{"formula": "tetragonal SrMg4In15", "sg": "P4/mmm", "xc": "DFT-r2SCAN", "states at the Fermi level [per eV per atom]": 0.39}
{"formula": "Ag3Zn8Ga2", "sg": "R-3m", "xc": "DFT-r2SCAN", "states at the Fermi level [per eV per atom]": 0.28}